Computed values

compound & system & method & E$_{HOMO}$ of the slab's top half (vs. vacuum level) [eV] & lowest unoccupied eigenvalue of the upper half of the slab, aligned to the vacuum level [eV] \\
\hline
SrTiO$_3$(001) (tetragonal, TiO$_2$-terminated), starting from the bare surface, with 0.8 O per square nanometre exchanged for 2 F apiece & cell area 1.21 nm² & r2SCAN+rVV10 & -6.17 & -4.22 \\